Simulation summary

crystal  system  method  remark  result
otherwise H-covered Si(001)-2×1  reaction SiH3CH3(g) → SiH3* + CH3* (dissociative adsorption; SiH3 goes to the Ge atom and CH3 to the Si atom) at the two atoms of one dimer (bare Si and bare Ge), 2.36 nm² cell  RPBE//r²SCAN+rVV10  not checked against measurements  energy of adsorption before reaction, with negative values for bound states 0.13 eV; reaction energy relative to the separated reactants -1.41 eV
NH₂/NH-terminated β-Si₃N₄(0001) (6.0 NH₂ nm⁻², 6.0 NH nm⁻²)  reaction N-H* + AlMe2(OiPr) → N-AlMe(OiPr)* + CH4 (first ligand exchange), slab model with a 1.50 nm² lateral cell  ωB97M-V//r²SCAN+rVV10 with a CCSD(T) cluster correction  not checked against measurements  energy of adsorption before reaction, with negative values for bound states -1.84 eV; overall reaction energy, from separated reactants to separated products -1.53 eV; reaction energy from separated reactants to adsorbed products, before desorption -1.72 eV; desorption energy E_des (gaseous product) 0.19 eV
clean Si(001)-2×1, strained by +1.5% in its plane  reaction SiHCl3(g) → SiHCl2* + Cl* (dissociative adsorption; the two halves go to the two atoms of one dimer) at whichever two nearby dimer atoms give the lowest path (bare Si and bare Si), 2.44 nm² cell  HSE06-D3(BJ)//r²SCAN+rVV10  not checked against measurements  energy of adsorption before reaction, with negative values for bound states -0.52 eV; reaction energy relative to the separated reactants -2.66 eV
(0001) face of 4H-SiC terminated by hydrogen  reaction NH2(g) + H* → NH3(g) (abstraction by a radical) at a surface Si atom, simulation box cross-sectional area: 0.98 nm2  HSE06-D3(BJ)//r²SCAN+rVV10  not checked against measurements  energy change on reactant adsorption (adsorbed minus separated) -0.14 eV; energy of the separated products relative to the separated reactants -0.91 eV; reaction energy from isolated reactants to adsorbed products (before desorption) -1.06 eV; desorption energy of the gaseous byproduct 0.15 eV
SiO₂(101) surface (α-cristobalite) bearing 4.9 OH/nm² as single silanols  reaction La-O-H* + HfCl4 → La-O-HfCl3* + HCl (next cycle's ligand exchange; following O-H* + LaCp3 → O-La(C5H5)2* + CpH and then O-La(C5H5)2* + H2O → O-La(C5H5)(OH)* + CpH and then O-La(C5H5)(OH)* + H2O → O-La(OH)2* + CpH; the grafted La is bonded to two O and two OH of the surface), slab model with a 1.63 nm² lateral cell  RPBE//r²SCAN+rVV10  not checked against measurements; the reference surface relaxed to a lower form  energy of adsorption before reaction, with negative values for bound states -1.12 eV; ΔE_rxn from the separated reactants to the separated products, at the most favourable site found 0.43 eV
hydroxylated (0001) surface of α-Al₂O₃ with a bridging OH density of 15.3 nm⁻²  reaction O-H* + MoF6 → O-MoF5* + HF (first ligand exchange), slab model with a 1.37 nm² lateral cell  RPBE//r²SCAN+rVV10  not checked against measurements  energy of adsorption before reaction, with negative values for bound states 0.65 eV; overall reaction energy, from separated reactants to separated products -0.07 eV; reaction energy from separated reactants to adsorbed products, before desorption -0.41 eV; desorption energy E_des (gaseous product) 0.34 eV
clean monoclinic HfO₂(1̄11) surface  etch step CH3Cl(g) → CH3 (on 1 O) + Cl (on 1 Hf) (CH3Cl breaking its C-Cl bond), periodic surface cell, 1.31 nm² in area  r²SCAN+rVV10  not checked against measurements  energy of adsorption before the reaction step (negative if bound) -0.82 eV; reaction energy from the separated reactants to the product -1.92 eV
clean w-ZnO(101̄0)  ligand transfer O* + Hhfac → O-H* + hfac*, which hands hfac to a top Zn atom (originally bonded to 3 O), periodic surface cell, 1.34 nm² in area  r²SCAN+rVV10  not checked against measurements  energy of adsorption before the reaction step (negative if bound) -1.41 eV; reaction energy from the separated reactants to the product -2.47 eV; reaction energy (from the separated reactants to the product, in the surface's lowest form found) -2.63 eV
otherwise H-covered Ge(001)-2×1  reaction H2S(g) → SH* + H* (dissociative adsorption) at the two atoms of one dimer (bare Ge and bare Ge), 2.56 nm² cell  HSE06-D3(BJ)//r²SCAN+rVV10 with a ωB97M-V cluster correction  not checked against measurements  energy of adsorption before reaction, with negative values for bound states -0.70 eV; reaction energy relative to the separated reactants -1.92 eV
bare AlN film surface, (101̄0) orientation  reaction SiMe3(NMe2) → SiMe3* + NMe2* (dissociative adsorption), slab model with a 0.93 nm² lateral cell  rev-vdW-DF2//r²SCAN+rVV10  not checked against measurements  energy of adsorption before reaction, with negative values for bound states -1.73 eV; reaction energy relative to the separated reactants -2.35 eV
clean (2×4)-reconstructed (001) surface of GaP with mixed dimers  reaction AsH3(g) → AsH2* + H* (dissociative adsorption; AsH2 goes to the Ga atom and H to the P atom) at the two atoms of one dimer (bare Ga and bare P), slab model with a 2.36 nm² lateral cell  rev-vdW-DF2//r²SCAN+rVV10  not checked against measurements  energy of adsorption before reaction, with negative values for bound states -0.43 eV; reaction energy relative to the separated reactants -0.99 eV